Computed values

compound	space group	system	functional	remark	result
In3Al2GaN6	Cm	neutral Al-on-In antisite (site 1 of 2), 36 atoms per supercell, pure elements as reference	PBE+D4	doubtful: it includes the strain energy of another functional's geometry	formation energy -3.46 eV
MoPI	P63mc	two-dimensional crystal, 3 monolayers	DFT-LDA	doubtful	work function 5.34 eV